| Formula | System | Method | Remark | IR band intensity per simulation cell (electric field along the surface normal) [km/mol] |
|---|---|---|---|---|
| Si(110) surface with all other sites capped by H | band of the Si-H stretch of SiH bonded to three Si (one mode per cell) at the reacting site after the step NH3(g) → NH2* + H* (at two bonded surface atoms (bare Si and bare Si)), lateral cell size 1.3 nm² | PBEsol | not checked against measurements; the product may have lower forms | 7.1 |
| alpha-cristobalite SiO2 (101) surface carrying 4.9 × 10¹⁴ single silanols/cm² | band of the antisymmetric Si-O stretch of O bonded to two Si (one mode per cell) at the reacting site after the step O-SiH2I* + H2O → O-SiH2(OH)* + HI (earlier: SiH2I2 binds at O-H and loses I as HI), lateral cell size 1.6 nm² | rev-vdW-DF2 | not checked against measurements; the product may have lower forms | 270 |